Simulation summary

When Pb2SnNbO6 (P4/mmm) is calculated with LAK, the calculated band gap is 0.00 eV.

When InGaSe2 (R3m) (+3.6% uniaxial strain along [11-20]) is calculated with DFT-LDA, the volume is 26.1 Å³/atom.

When ZrMoN2 (P-6m2) is calculated with DFT (PBEsol), the density of states within about 0.2 eV of the Fermi level is 0.274 states/eV per atom.

When a 2D form of PbSn3O4 is calculated with DFT (PBEsol), the mean distance to the nearest neighbour is 2.226 Å and the height between the outermost atoms is 2.442 Å.